DFT results

## Al4As3P (No. 215)
HSEsol results
calculated E_g: 1.95 eV